Computed values

## rhombohedral TlPb (space group R-3m)
r2SCAN results
total magnetic moment per atom: 0.00 μB per atom